RPBE + dilute-defect thermodynamics run on cubic CoSi2 (Fm-3m), Co_i (remark: not checked against measurements) finished: effective E_f of the defect in stoichiometric material at low T = 0.54 eV
harmonic transition-state theory on rev-vdW-DF2 run on AlH(N(CH3)2)* → Al(N(CH3)2)* + H* on the Al/Ir-terminated IrAl(110) surface (remark: this method missed its lab check on barriers; a bond is so stretched that an adsorbate may be little more than its pieces) finished: log10 of the rate constant of the forward reaction in s⁻¹ at 200 °C = 12.2, log10 of the rate constant of the forward reaction in s⁻¹ at 300 °C = 12.4, log10 of the rate constant of the forward reaction in s⁻¹ at 400 °C = 12.5
r²SCAN+rVV10 run on metal-ferroelectric-metal stack of (001)-oriented P4mm BaTiO3 and Ag(001) electrodes at zero bias, 16 cation planes thick, ending in TiO2 below and BaO above, fcc Ag strained to fit the film, abrupt single-domain model, polarized toward the top interface, planes counted from the interface that the polarization points away from (remark: not checked against measurements) finished: cation–anion polar displacement along the film normal in cation plane 7 = 0.14 Å, cation–anion polar displacement along the film normal in cation plane 8 = 0.13 Å, cation–anion polar displacement along the film normal in cation plane 9 = 0.14 Å, cation–anion polar displacement along the film normal in cation plane 10 = 0.12 Å, cation–anion polar displacement along the film normal in cation plane 11 = 0.14 Å, cation–anion polar displacement along the film normal in cation plane 12 = 0.12 Å
transition-state theory on r²SCAN+rVV10 run on clean Ru(0001), reaction Hf(NMe2)4 → C8H23HfN4* + H* (by C-H scission; Hf(NMe2)4 = tetrakis(dimethylamido)hafnium) at a full inhibitor layer of thiophene (bound by thiophene → C4H4S*; 2.5 per nm²), 1.57 nm² surface unit cell, gas-phase pressure of 10 Pa (remark: not checked against measurements; with estimated vibrations) finished: Ea(from adsorbed state, 250 °C) in the Arrhenius rate law = 0.48 eV, base-10 logarithm of the Arrhenius A factor for reaction from the adsorbed precursor state in s⁻¹ at 250 °C = 13.1, log10 of the rate constant from the adsorbed state in s⁻¹ at 250 °C = 8.5, log10 of the backward rate constant (s⁻¹) at 250 °C = 11.1, log10 of the probability of reaction per gas-surface collision at 250 °C = -4.3